## TiVRuAl (No. 216)
r2SCAN results
interband contribution to ε2 at 0.5 eV: 23
interband contribution to ε2 at 0.75 eV: 9.3
interband contribution to ε2 at 1 eV: 9.3
interband contribution to ε2 at 1.25 eV: 9.7
interband contribution to ε2 at 1.5 eV: 15
interband contribution to ε2 at 2 eV: 19

## NbPdCu (No. 187)
r2SCAN results
unscreened intraband plasma energy: 5.97 eV
unscreened plasma energy (minimum over polarisation directions): 5.66 eV
lowest bulk plasmon energy: 11.44 eV
percentage of solar radiation absorbed by an opaque slab: 38 %
luminous transmittance T_lum for a 10 nm thin film: 17 %
width of the hyperbolic frequency range: 0.00 eV